1. CoSi2 (space group Fm-3m, cubic), Ni randomly substituted for Co, defect-to-lattice-site ratio 25.1:100, corresponding to 75% of the cobalt positions: DFT (PBEsol) DOS at EF 0.24 states/(eV atom)
2. HfAl3 (space group I4/mmm, tetragonal), freestanding 1.88-nm-thick (101)-oriented thin film, D0_22, 21-layer slab, both surfaces Al-terminated, cleavage plane 0.90 Å above the next Al plane: DFT (r2SCAN) (remark: partly reconstructed from the ideal cut) DOS at EF 0.263 states/(eV atom)